formula & system & functional & remark & result \\
\hline
Rh grown pseudomorphically on Nb(110) & - & PBEsol & the same calculation in r2SCAN+rVV10 missed its lab check on wetting & energy per atom to add monolayer 1 from the unstrained bulk metal (negative if it wets) -0.45 eV; energy per atom to add monolayer 2 from the unstrained bulk metal 0.71 eV; energy per atom to add monolayer 3 from the unstrained bulk metal 0.26 eV; change in surface energy from the first monolayer, against the bulk metal -0.95 J/m²; binding energy per atom of the first monolayer against free atoms (positive if bound) 7.12 eV; energy per atom to bury the first monolayer under the substrate's top layer 0.17 eV \\
the gas-phase reaction Al(N(CH3)2)Cl2 → AlCl2 + N(CH3)2 & - & ωB97M(2)//PBE0-D3(BJ) & not checked against measurements & reaction enthalpy at 298 K 394.9 kJ/mol \\
Ru(0001) slab, initially bare, with Cl surface coverage of 11.9 atoms per square nanometre & reaction HCl(g) → Cl(surface) + 1/2 H2(g), surface area of 0.76 nm² per cell & RPBE//r2SCAN+rVV10 & r2SCAN+rVV10 missed its lab check & mean reaction energy (from zero up to this coverage) -0.28 eV \\
MoO2Cl2 on the bare p(2×2)-reconstructed Si(100) surface with buckled dimers & molecularly adsorbed at 0.85 per nm² & r2SCAN+rVV10 & at best metastable, as a reacted form is lower in r2SCAN+rVV10 & shortest bond from adsorbate Cl to surface Si 2.27 Å; shortest bond from adsorbate O to surface Si 1.68 Å; largest change in Mo-Cl bond length on adsorption 0.295 Å; largest change in Mo-O bond length on adsorption 0.212 Å \\